Calculated properties

compound, symmetry, system, theory, remark, Fermi contact hyperfine constant of ⁷⁵As [MHz], ⁷⁵As anisotropic hyperfine constant b (A∥ = a + 2b) [MHz]
zinc-blende GaAs, F-43m, "interstitial C, charge +1, spin 1/2, about C2v symmetry, nucleus: As with 1 C at 1.92 Å and 3 Ga at 2.46 to 2.61 Å, 1.92 Å from the atom with the most spin, mean of 2 alike", HSE, the isotropic part lacks core polarization; in a test radical the isotropic part was over 25% off the all-electron value, -37.4, -8.06